{"compound": "Zr2Ti2TeSe7", "system": "sheet", "method": "PBEsol", "enthalpy of mixing from the two-dimensional end members ZrTiSe4 and ZrTiTe4 of the same structure type [meV atom⁻¹]": -3.325}